Calculated properties

crystal, space group, system, theory, remark, result
Fe3GaAl, R-3m, "Cd substituting for Al (CdAl), dopant: Cd, 16.7%", r²SCAN, -, average DOS within approximately ±0.4 eV of the Fermi level 0.583 states/eV per atom; spin polarisation of the electronic states near the Fermi level -43.46 %; net spin magnetic moment per cell 38.08 μB; largest atomic spin magnetic moment 2.325 μB
BaMg2Au, Cmcm, "(001) surface, 16.8 Å film", PBEsol, -, average DOS within approximately ±0.2 eV of the Fermi level 0.542 states/eV per atom
HfAs, R3m, "Zr substituting for Hf (ZrHf) (site 2 of 2), on 1 of 14 sublattice sites", r2SCAN+SOC, -, average DOS within approximately ±0.4 eV of the Fermi level 0.258 states/eV per atom
CoPt3, I4/mmm, -, MACE-MPA-0 (machine-learned potential), -, E_f -0.05 eV/atom
La2YLuO6, P2_1/c, "neutral Lu-on-Y antisite (LuY), 40 atoms/cell", DD-RSH-CAM, -, calculated max. energy gap near EF 7.699 eV; calculated HOMO-LUMO gap 7.699 eV
Ca2MgPt2, -, "(100) slab, ca. 9 Å thick, outermost calcium exchanged for strontium", HSE06, doubtful, average DOS within approximately ±0.2 eV of the Fermi level 0.412 states/eV per atom
MnB, I4_1/amd, -, LDA, -, average DOS within approximately ±0.4 eV of the Fermi level 0.799 states/eV per atom; spin polarisation of the electronic states near the Fermi level 29.94 %; largest atomic spin magnetic moment 1.570 μB
La2MnReIn10, I4/mmm, -, PBEsol, -, D_calc 8.210 g/cm3; average nearest-neighbor distance 2.917 Å; length of lattice vector a 6.677 Å; cell parameter along the c axis 15.13 Å; mean Mn–neighbor distance (8 nearest neighbors) 2.801 Å; mean Re–neighbor distance (8 nearest neighbors) 2.765 Å